Calculated properties

[a symmetry test for polarity (on r2SCAN's structure)] RbTiF5 (Imma): ideal switching field = 0 MV/cm
[a switching path (energies and Berry phases in r2SCAN+U)] LiNbO3-type MgTiO3: ideal switching field = 23.8 MV/cm
[a switching path (energies and Berry phases in r2SCAN)] RbGeSbO5 (Pna2_1): ideal switching field = 6.6 MV/cm
[a switching path (energies and Berry phases in r2SCAN+rVV10)] BaLaInSe4 (P21): ideal switching field = 7.4 MV/cm
[a symmetry test for polarity (on r2SCAN+U's structure)] ordered Mg0.4Zn0.6TiO3 (R-3): ideal switching field = 0 MV/cm
[a switching path (energies and Berry phases in r2SCAN+U)] Pb2FeTaO6 (R3): ideal switching field = 2.0 MV/cm
[a switching path (energies and Berry phases in r2SCAN)] LiAl2NbN4 (P2_1): ideal switching field = 17.1 MV/cm
[a switching path (energies and Berry phases in r2SCAN+D4)] Bi2Ge4Se7 (Cm): ideal switching field = 7.8 MV/cm